DFT results

Formula, Symmetry, Method, Remark, Formation energy [eV per atom]
MgScSe2, R-3m, r2SCAN, -, -1.57
La6BiPSe4, "C2/m, no. 12", r²SCAN+D4, doubtful: it includes the strain energy of another functional's geometry, -2.04
Sc3Ru2Au, "Cmmm, no. 65", rev-vdW-DF2, doubtful: it includes the strain energy of another functional's geometry, -0.69
Bi3AlSe6, "R3m, no. 160", LDA, doubtful: it includes the strain energy of another functional's geometry, -0.43
CuHg3Al8, Pm-3m, HSE06, -, 0.03
Mg4HgZnTe6, "P3m1, no. 156", PBEsol, -, -0.62
Mn3Pb, Cmcm, LDA, doubtful: it includes the strain energy of another functional's geometry, 0.53
Hf3ZrS2Se4Te2, Cm, rVV10, -, -1.25
CaMgS2, P4/mmm, mBEEF, -, -1.90
In2Y6Ga3Si, "I4mm, no. 107", r²SCAN+SOC, -, -0.62
AlZrCN, "R3m, no. 160", MACE-MPA-0 (machine-learned potential), -, -0.77
orthorhombic BaNi2P4, -, rMS-RPBEl, -, -0.63
Pb6Se3S2, "C2/m, no. 12", MS-B86bl, -, -0.31
Ag2B, "P-3m1, no. 164", r2SCAN, -, 0.25
scandium sesquiselenide, "Pnma, no. 62", LDA, doubtful: it includes the strain energy of another functional's geometry, -1.68
magnesium thioaluminate, "P-42m, no. 111", r2SCAN, -, -1.40